First-principles data

aqueous oxidation of the Si-Si bond of Si(AsH2)(SiH3)(OH)-SiH3 (a cluster model of silicon with arsenic) by H2O2, explicit solvation by 3 extra waters, 1 molar etchant, oxidation in more than one elementary step by ωB97M-V/C-PCM//B3LYP-D4 (remark: this method missed its lab check; in ωB97M-V/SMD it lies below a neighboring minimum, so is no barrier from that side) → Gibbs energy of activation for TS1 measured from the separated reactants (Si-O formation and H transfer, 25 °C) 66.3 kJ mol⁻¹
single Ru adatom at a B step (with a triangular microfacet) of Ru(0001), with Al in every third edge site by transition-state theory on r2SCAN+rVV10 with PBEsol's prefactor (remark: this method missed its lab check on barriers; the program warned about an electronic state; functionals disagree on its spin; the slab's magnetism may be an artefact; the added element's arrangement is assumed) → hopping rate per path along the step edge, at its foot, at 25 °C 0.36 s⁻¹, hopping rate per path along the step edge, at its foot, at 100 °C 120 s⁻¹, hopping rate per path along the step edge, at its foot, at 250 °C 96000 s⁻¹, hopping rate per path along the step edge, at its foot, at 400 °C 3.8e+06 s⁻¹